With RPBE, we obtain for substitutional Mg on the Sc site at the Σ5 (210)[001] symmetric tilt grain boundary in L1₂-ordered Al₃Sc (solute coverage of one atom per 1.12 nm²) (remark: not checked against measurements) a min E_seg vs. substitutional solute in bulk Al₃Sc (E_seg < 0: segregation favored) of -0.46 eV.